First-principles data

Formula	Case	Theory	Bond distance between the ruthenium centre and the N donor in the ligand ring [angstrom]	Ru–OH distance [angstrom]	min. Ru–water bond length [angstrom]	Maximum Ru–O(water) bond length [angstrom]
aqueous [Ru(C3H4N2)(OH)(H2O)4]⁺	octahedral, singlet, ligand bound by 1 ring N, protonated at ring N; ligand, in any protonation state: pyrazole	B3LYP-D4/C-PCM with no outer waters	2.024	2.086	2.147	2.203
aqueous [Ru(C2H3N3)(OH)(H2O)4]²⁺	octahedral, doublet, ligand bound by 1 ring N, protonated at ring N; ligand, in any protonation state: 1,2,3-triazole	B3LYP-D4/C-PCM with no outer waters	2.022	1.912	2.062	2.143